Calculated properties

According to r2SCAN on HSE06 geometries, substitutional C on the O site in periclase (MgO) (charge +3, spin 1/2, about Cs symmetry, nucleus: Mg with 5 O at 1.88 to 2.32 Å and 1 C at 1.97 Å, 1.97 Å from the atom with the most spin) (remark: this charge is never the stable one; the isotropic part lacks core polarization) has an isotropic hyperfine constant a(²⁵Mg) of -26.7 MHz and an anisotropic ²⁵Mg hyperfine coupling constant b (A∥ = a + 2b) of -3.46 MHz.
At the DD-PBE0 on HSE06 geometries level, substitutional Mg on the Ti site in anatase TiO2 (space group I4_1/amd) (charge -1, spin 1/2, about C2v symmetry, nucleus: Mg with 6 O at 2.01 to 2.18 Å, part of the defect, 2.18 Å from the atom with the most spin) (remark: this charge is never the stable one; the isotropic part lacks core polarization) shows an isotropic hyperfine constant a(²⁵Mg) of 1.45 MHz and an anisotropic ²⁵Mg hyperfine coupling constant b (A∥ = a + 2b) of -0.26 MHz.
According to DD-PBE0 on HSE06 geometries, the Mg–O complex (Mg_Zn–O_i) in InGaZnO4 (space group P2/m) (Ga and Zn ordered in rows, charge +1, spin 1/2, about Cs symmetry, nucleus: Mg with 6 O at 1.97 to 2.13 Å, part of the defect, 2.12 Å from the atom with the most spin) (remark: the isotropic part lacks core polarization) has an isotropic hyperfine constant a(²⁵Mg) of 2.34 MHz and an anisotropic ²⁵Mg hyperfine coupling constant b (A∥ = a + 2b) of -0.25 MHz.
At the DD-PBE0 on HSE06 geometries level, substitutional Mg on the In site in bixbyite In2O3 (space group Ia-3) (charge +1, spin 1, on the In site with 6 O at a mean 2.19 Å, about C1 symmetry, nucleus: Mg with 6 O at 2.06 to 2.20 Å, part of the defect, 2.2 Å from the atom with the most spin) (remark: a lower, rearranged state exists; the isotropic part lacks core polarization) shows an isotropic hyperfine constant a(²⁵Mg) of 3.20 MHz and an anisotropic ²⁵Mg hyperfine coupling constant b (A∥ = a + 2b) of 0.09 MHz.
At the r2SCAN on HSE06 geometries level, Mg on C's site in C (space group Fd-3m) (charge 0, spin 1, about C3v symmetry, nucleus: Mg with 12 C at 1.83 to 2.56 Å, part of the defect, 1.86 Å from the atom with the most spin) (remark: the isotropic part lacks core polarization) shows an isotropic hyperfine constant a(²⁵Mg) of 7.68 MHz and an anisotropic ²⁵Mg hyperfine coupling constant b (A∥ = a + 2b) of 3.49 MHz.
According to HSE06 hybrid DFT, Mg on Al's site in alpha-Al2O3 (space group R-3c) (charge 0, spin 1/2, about C1 symmetry, nucleus: Mg with 6 O at 1.90 to 2.34 Å, part of the defect, 2.34 Å from the atom with the most spin) (remark: the isotropic part lacks core polarization) has an isotropic hyperfine constant a(²⁵Mg) of 2.41 MHz and an anisotropic ²⁵Mg hyperfine coupling constant b (A∥ = a + 2b) of -0.40 MHz.